| Compound | Symmetry | Method | 3d orbital population per V atom (occupied states) | Centroid of the occupied V 3d PDOS (E_VBM = 0) [eV] | 2p orbital population per O atom (occupied states) | Centroid of the occupied O 2p PDOS (E_VBM = 0) [eV] |
|---|---|---|---|---|---|---|
| vanadium dioxide | Pca21 | r2SCAN+U | 2.9 | -3.67 | 4.9 | -4.18 |